Q: What does r2SCAN+rVV10 give for C₂H₂N₈O₃Pb in C2/c?
A: The mean phonon frequency (Pb) is 64 cm-1, the mean phonon frequency (C) is 944 cm-1, the mean phonon frequency (O) is 424 cm-1, the mean phonon frequency (N) is 746 cm-1 and the mean phonon frequency (H) is 1653 cm-1.

Q: What does r2SCAN give for AuInS in P21/c?
A: The mean phonon frequency (Au) is 91 cm-1, the mean phonon frequency (In) is 124 cm-1 and the mean phonon frequency (S) is 252 cm-1.

Task: estimate the r2SCAN result for clinohedrite (CaZnSiO₄·H₂O).
Answer: mean phonon frequency (Ca) 225 cm-1, mean phonon frequency (Zn) 189 cm-1, mean phonon frequency (H) 1683 cm-1, mean phonon frequency (Si) 585 cm-1 and mean phonon frequency (O) 466 cm-1

Q: What does r2SCAN+rVV10 give for quadruple perovskite Bi₂CdCl₁₂Cs₄?
A: The mean phonon frequency (Cs) is 45 cm-1, the mean phonon frequency (Bi) is 92 cm-1, the mean phonon frequency (Cd) is 113 cm-1 and the mean phonon frequency (Cl) is 131 cm-1.

Task: estimate the r2SCAN+rVV10 result for AsBaS₃ in P2₁/c.
Answer: mean phonon frequency (Ba) 80 cm-1, mean phonon frequency (As) 228 cm-1 and mean phonon frequency (S) 219 cm-1

Task: estimate the r2SCAN result for CuF₈Zn₂ in C2/m.
Answer: mean phonon frequency 273 cm-1, Debye temperature of the mean phonon frequency 523 K, widest phonon gap 14 cm-1, zero point energy 50.7 meV/atom and isochoric specific heat at 298 K 0.673 J/(g K)

Q: What does r2SCAN+U give for Ba₃MnO₆Sb₂ in P3̄m1?
A: The mean phonon frequency is 223 cm-1, the Debye temperature of the mean phonon frequency is 429 K, the widest phonon gap is 41 cm-1, the zero point energy is 41.5 meV/atom and the isochoric specific heat at 298 K is 0.329 J/(g K).

Q: What does r2SCAN give for Cu₂IrO₅ in C2/c?
A: The mean phonon frequency is 354 cm-1, the Debye temperature of the mean phonon frequency is 680 K, the widest phonon gap is 49 cm-1, the zero point energy is 65.9 meV/atom and the isochoric specific heat at 298 K is 0.384 J/(g K).